Calculated properties

formula & case & functional & remark & result \\
\hline
Cl_i defect in amorphous In-Ga-Zn oxide, cation ratio In:Ga:Zn = 5:1:3 & E_F − E_CBM = 0, Δμ = 0 with respect to ½Cl₂ & HSE06 (relaxed in HSE06) & a learned potential made the glass; not checked against measurements & standard deviation of the formation energy over sites, charge state -1 0.41 eV \\
Cl on O's site in amorphous InGaZnO4 & Fermi level at the conduction band minimum, against ½Cl2 and ½O2 & HSE & a learned potential made the glass; not checked against measurements & standard deviation of the formation energy over sites, charge state +1 0.60 eV \\
one Cl atom replacing one O atom in amorphous In-Ga-Zn oxide (In:Ga:Zn atomic ratio 2:2:1) & E_F at the CBM, chemical potentials referenced to ½Cl₂ and ½O₂ & DD-PBE0 & a learned potential made the glass; not checked against measurements & standard deviation of the formation energy over sites, charge state +1 0.77 eV \\
one H substituting for O in amorphous In-Ga-Zn oxide (In:Ga:Zn = 1:3:2) & E_F at the CBM, chemical potentials referenced to ½O₂ and ½H₂ & HSE & a learned potential made the glass; not checked against measurements & standard deviation of the formation energy over sites, charge state +1 0.47 eV \\
Cl on O's site in amorphous In-Zn oxide (In:Zn = 1:3) & Fermi level at the conduction band minimum, against ½Cl2 and ½O2 & DD-PBE0 & a learned potential made the glass; not checked against measurements; the sites that gave a value needn't be typical; some sites trap no further electrons; some of its traps are shallow in r2SCAN, and may ionise in a larger cell & standard deviation of the formation energy over sites, charge state -1 0.81 eV \\
Cl_i defect in amorphous In-Ga-Zn oxide, cation ratio In:Ga:Zn = 1:1:2 & E_F − E_CBM = 0, Δμ = 0 with respect to ½Cl₂ & DD-PBE0 & a learned potential made the glass; not checked against measurements & standard deviation of the formation energy over sites, charge state -1 0.29 eV \\
interstitial oxygen in amorphous indium gallium oxide (In:Ga = 2:1) & E_F − E_CBM = 0, Δμ = 0 with respect to ½O₂ & HSE & a learned potential made the glass; not checked against measurements, and a related check on crystals missed & standard deviation of the formation energy over sites, charge state 0 0.22 eV; standard deviation of the formation energy over sites, charge state -2 0.34 eV \\
one Cl atom replacing one O atom in amorphous In-Ga-Zn oxide (In:Ga:Zn atomic ratio 2:1:2) & E_F at the CBM, chemical potentials referenced to ½Cl₂ and ½O₂ & HSE & a learned potential made the glass; not checked against measurements & standard deviation of the formation energy over sites, charge state +1 0.41 eV \\